Calculated properties

Q: What does vdW-DF2 give for neutral Ga(Sb) in tetragonal Ga2AlPSb2 (I-4m2) (vs. pure elements, 30 atoms/cell) (remark: doubtful: it includes the strain energy of another functional's geometry)?
A: The defect formation enthalpy ΔHf is 0.89 eV.

Q: What does optB88-vdW give for neutral Al(Cu) (next to 3 Al, 1 Co, 3 Cu and 4 Hf) in trigonal Hf2CoCu3Al2 (P3m1) (vs. pure elements, 32 atoms/cell) (remark: doubtful: it includes the strain energy of another functional's geometry)?
A: The defect formation enthalpy ΔHf is -0.03 eV.

Task: estimate the HSE result for neutral Mo(V) (next to 4 Mo, 4 Pd and 6 V) in tetragonal V3Mo2Pd (P4/mmm) (vs. pure elements, 24 atoms/cell) (remark: doubtful: it includes the strain energy of another functional's geometry).
Answer: defect formation enthalpy ΔHf 0.58 eV

Q: What does GGA-PBEsol give for a neutral Si-on-Se antisite in a sheet of Si2Se (24-atom cell, Se-rich)?
A: The defect formation enthalpy ΔHf is 2.13 eV.

Q: What does GGA-PBEsol give for neutral v(Ag) in cubic YScAgIn (F-43m) (vs. pure elements, 32 atoms/cell)?
A: The defect formation enthalpy ΔHf is 1.34 eV.

Task: estimate the r²SCAN result for neutral v(Pd) in orthorhombic PdAu (Pmma) (32-site supercell, μ_Au at the Au-rich limit).
Answer: defect formation enthalpy ΔHf 0.69 eV

Task: estimate the r²SCAN result for neutral H(i) in orthorhombic HfW2TiO8 (Cmm2) (vs. pure elements, 24 atoms/cell).
Answer: defect formation enthalpy ΔHf 1.08 eV

Task: estimate the WC result for neutral v(Li) (11-fold site) in hexagonal Li3Sb (biaxially strained by +2.4% in the (0001) plane, supercell of 24 atoms, antimony-rich) (remark: doubtful: it includes the strain energy of another functional's geometry).
Answer: defect formation enthalpy ΔHf 0.85 eV

Q: What does r2SCAN+SOC give for neutral H(i) in orthorhombic Ba2Pd3Ga4Sn (C222) (vs. pure elements, 30 atoms/cell) (remark: doubtful: it includes the strain energy of another functional's geometry)?
A: The defect formation enthalpy ΔHf is -0.09 eV.

Q: What does r²SCAN give for neutral Cu(Mg) in monoclinic MgAu3Cu (C2/c) (vs. pure elements, 30 atoms/cell)?
A: The defect formation enthalpy ΔHf is 1.26 eV.

Task: estimate the r2SCAN+SOC result for neutral Cu(Ga) in tetragonal LaCuZnGa2 (I-4m2) (vs. pure elements, 25 atoms/cell) (remark: doubtful: it includes the strain energy of another functional's geometry).
Answer: defect formation enthalpy ΔHf 1.11 eV

Q: What does GGA-PBEsol give for a neutral tungsten-on-bromine antisite (site 1 of 2) in Br₅ClCs₂W (I4mm) (relative to the pure elements, supercell of 36 atoms)?
A: The defect formation enthalpy ΔHf is 6.66 eV.

Q: What does r²SCAN give for neutral v(In) (site 2 of 3) in rhombohedral ScIn3GaN5 (R3m) (vs. pure elements, 30 atoms/cell)?
A: The defect formation enthalpy ΔHf is 6.26 eV.

Task: estimate the MACE-MPA-0 (machine-learned potential) result for neutral Hf(W) (site 1 of 6) in orthorhombic ordered Hf0.5Ti0.5W7 (Cmmm) (vs. pure elements, 32 atoms/cell).
Answer: defect formation enthalpy ΔHf 0.46 eV

Q: What does r2SCAN+D3(BJ) give for a neutral N vacancy in Ta4Al2CN (P-3m1) (32-atom cell, from the pure elements)?
A: The defect formation enthalpy ΔHf is 2.31 eV.

Q: What does HSE give for neutral O(i) in hexagonal W2TiMoTe8 (P-6m2) (vs. pure elements, 36 atoms/cell) (remark: doubtful: it includes the strain energy of another functional's geometry)?
A: The defect formation enthalpy ΔHf is -0.74 eV.